First-principles data

When a vacancy on the Mo sublattice in Mo$_{3}$Al$_{8}$ (space group C2/m) (the 2a Mo site, cell with β = 101°) is calculated with PBEsol + dilute-defect thermodynamics (remark: not checked against measurements), the effective E$_{f}$ of the defect in stoichiometric material at low T is 1.63 eV.

When a Li dopant on a Zn site in ZnGaInO$_{4}$ (space group P2/m) (with its cations ordered, net spin 2 μB at charge +1 and 1 μB at charge 0) is calculated with HSE06 hybrid DFT (remark: from an extrapolated curve; such values missed their lab check), the Franck–Condon energy E$_{FC}$ in final charge state +1, from the ground-state geometry of initial charge state 0 is 0.87 eV and the Huang-Rhys parameter for charge state +1, from the relaxed geometry of charge state 0 is 26.

We ran rev-vdW-DF2 on the reaction Ru(Me-amd)(CO)* → Ru(Me-amd)* + CO* on Ru(10-11) (Me-amd: N,N'-dimethylacetamidinate) (remark: this method missed its lab check; close to its periodic image, so may depend on the cell's size) and found that its E$_{TS}$ − E$_{IS}$, with the adsorbed reactant as initial state is 0.50 eV.

When a two-atom system of uncharged H and Na in free space (lowest electronic state found, relative to the separate atoms) is calculated with scalar-relativistic CCSD(T) (remark: not checked against measurements), the interatomic potential at 0.05 Å is 2338.1 eV, the interatomic potential at 0.07 Å is 1510.1 eV, the interatomic potential at 0.1 Å is 919.4 eV, the interatomic potential at 0.125 Å is 656.4 eV, the interatomic potential at 0.15 Å is 487.5 eV and the interatomic potential at 0.2 Å is 288.7 eV.

When Ge in place of one Si atom 4.5 Å below the Mo/Si-terminated tetragonal MoSi2(110) surface is calculated with r2SCAN+rVV10 on rescaled rev-vdW-DF2 geometries (remark: the same calculation in rev-vdW-DF2 missed its lab check on pure metals), the formation energy of substitutional Ge on the Si site (referenced to the elemental solids) is 0.65 eV.

We ran ωB97X-D3(BJ) on gaseous TaO (name: tantalum monoxide) and found that its d(Ta–O) is 1.683 Å.

We ran HSE06 ΔSCF on r2SCAN geometries on the complex formed by antisite C on the Si sublattice and a P dopant on a Si site in 4H-SiC (4H polytype, charge +1, on the Si site with 4 C at 1.88 to 1.89 Å, atom: P with 4 C at 1.81 to 1.87 Å, part of the defect) (remark: such values missed their lab check, which had only other elements) and found that its P 2p core-level binding energy shift relative to substitutional P on the Si site in charge state +1 is -0.03 eV.

We ran r2SCAN with HSE06 band edges on the Mg interstitial in hafnon (HfSiO$_{4}$) (in the growth that favours it most, with chemical potentials relative to the elements of -1.48 eV for Mg) (remark: a lower state may be missing; not checked against measurements) and found that its E$_{form}$ at the VBM (q = +2) is -5.28 eV, its E$_{form}$ at the VBM (q = +1) is 0.67 eV, its E$_{form}$ at the VBM (q = 0) is 5.35 eV and its formation energy with the Fermi level at midgap is 1.97 eV.